Simulation summary

Task: estimate the N12 result for GaAlBNAs2 [Cm].
Answer: N(E) within ~0.4 eV of EF 0.073 states/eV per atom

Task: estimate the optB88-vdW result for Zr8AgAuIn2 [C2/m] (+1% biaxial strain in the (001) plane).
Answer: N(E) within ~0.4 eV of EF 0.981 states/eV per atom

Q: What does AM05 give for NbVW [P-3m1]?
A: The N(E) within ~0.4 eV of EF is 1.102 states/eV per atom.

Task: estimate the SOGGA result for In2Sc3P3N2 [C2/m].
Answer: N(E) within ~0.4 eV of EF 0.163 states/eV per atom

Q: What does HSE06 give for SrCaRh2Sn2 [Imma]?
A: The N(E) within ~0.4 eV of EF is 0.490 states/eV per atom and the enthalpy of mixing ΔH_mix from the P4/nmm end members SrRhSn and CaRhSn is 5.395 meV atom⁻¹.

Task: estimate the PBEsol result for HfTa3Nb2Au2 [I4mm].
Answer: N(E) within ~0.4 eV of EF 0.846 states/eV per atom, polycrystalline shear modulus in the Voigt-Reuss-Hill approximation 55.71 GPa, E_Hill 152.2 GPa, highest phonon frequency at q = 0 for the cell used in the calculation 227.1 cm^-1, enthalpy of mixing ΔH_mix from the P4/mmm end members Ta2NbAu and Hf2NbAu -3.535 meV atom⁻¹ and Poisson's ratio (Voigt–Reuss–Hill average) 0.366

Q: What does SCAN+rVV10 give for PrCoCuB2 [F222]?
A: The N(E) within ~0.4 eV of EF is 0.729 states/eV per atom, the spin polarization near the Fermi level is 47.53 % and the max. atomic spin moment ms is 2.001 Bohr magnetons.

Task: estimate the LDA result for NiPd3O4 [Fmmm].
Answer: N(E) within ~0.4 eV of EF 0.401 states/eV per atom